{"formula": "unsupported 4-cation-layer (001) slab cleaved from ferroelectric o-HfO₂ (Pca21)", "case": "polar axis c, with 1 × (OH⁻ added on the positive face and H⁺ added on the negative face) per 26 Å² cell", "xc": "r2SCAN+rVV10", "remark": "not checked against measurements", "avg. O bond length (O CN = 2, positive polar face) [Å]": 1.99, "average Bader charge of O_2c on the P+ surface [e]": -1.28, "avg. O bond length (O CN = 4, positive polar face) [Å]": 2.20, "average Bader charge of O_4c on the P+ surface [e]": -1.36, "avg. OH–cation bond length (CN 2, positive polar face) [Å]": 2.23, "average net Bader charge of 2-fold cation-coordinated OH at the positive polar surface [e]": -0.70}
{"formula": "unsupported 4-cation-layer (101) slab cleaved from ferroelectric o-ZrO₂ (Pca21)", "case": "polar axis c, with 1 × (OH⁻ added on the positive face and H⁺ added on the negative face) per 37 Å² cell", "xc": "r2SCAN+rVV10", "remark": "not checked against measurements", "average M–O_2c bond length on the negative polar face [Å]": 1.99, "mean net atomic charge from Bader analysis for oxygen bonded to 2 cations on the face at the negative end of the polarisation [e]": -1.25, "average M–O_3c bond length on the negative polar face [Å]": 2.14, "mean net atomic charge from Bader analysis for oxygen bonded to 3 cations on the face at the negative end of the polarisation [e]": -1.32, "⟨d(M–OH)⟩ for μ_2-OH on the P− face [Å]": 2.23, "average Bader charge q_B of OH bridging 2 cations on the negatively polarised face [e]": -0.70}
{"formula": "free-standing Hf₀.₅Zr₀.₅O₂ slab (parent phase: monoclinic P21/c, orientation: (1̄11), cation layers: 5)", "case": "Hf and Zr in alternate planes, in-plane lattice relaxed, with areas as cut, bare", "xc": "r2SCAN+rVV10", "remark": "not checked against measurements", "average bond length of 2-fold coordinated surface O [Å]": 1.97, "mean Bader charge q_B of μ_2-O at the surface [e]": -1.21, "average bond length of 3-fold coordinated surface O [Å]": 2.13, "mean Bader charge q_B of μ_3-O at the surface [e]": -1.33, "average bond length of 4-fold coordinated surface O [Å]": 2.18, "mean Bader charge q_B of μ_4-O at the surface [e]": -1.36}